* amorphous Ga-Zn-O with Ga:Zn = 5:1, Ga atom (neighbours O at 1.84, 1.84 and 1.87 Å; nearest metal Ga at 2.69 Å; 3.18 Å from the defect) with the most spin in its sphere at an O vacancy holding one H (charge 0; as H on metal; the missing O was bonded to 3 Ga; nearest metals Ga at 1.5 Å, Ga at 2.9 Å, Ga at 3.1 Å, Ga at 3.2 Å and Ga at 3.3 Å): r²SCAN (remark: not checked against measurements; a learned potential made the glass; this method's Ga and In couplings were 30 to 70% too small in two measured radicals; the isotropic part lacks core polarization; this form is never the stable one in HSE06) isotropic average Tr(A)/3 of the ⁶⁹Ga hyperfine tensor 1629 MHz, gallium-69 principal hyperfine value of least magnitude 1558 MHz, ⁶⁹Ga HFC tensor principal value of intermediate magnitude 1564 MHz, largest-magnitude principal value of the ⁶⁹Ga hyperfine tensor 1765 MHz
* amorphous In-Ga-O with In:Ga = 1:2, Ga atom (neighbours O at 1.81, 1.86 and 1.89 Å; nearest metal Ga at 3.00 Å; 1.82 Å from the defect) with the most spin in its sphere at an O vacancy with one H 2.5 Å away (charge 0; as H on metal; the missing O was bonded to 1 In and 3 Ga; the metals nearest to the vacant site are Ga at 1.8 Å, Ga at 2.0 Å, Ga at 2.3 Å, In at 2.6 Å and Ga at 3.2 Å): LAK on r²SCAN geometries (remark: not checked against measurements; a learned potential made the glass; the isotropic part lacks core polarization; this form is never the stable one in HSE06) isotropic average Tr(A)/3 of the ⁶⁹Ga hyperfine tensor 2125 MHz, gallium-69 principal hyperfine value of least magnitude 2048 MHz, ⁶⁹Ga HFC tensor principal value of intermediate magnitude 2050 MHz, largest-magnitude principal value of the ⁶⁹Ga hyperfine tensor 2276 MHz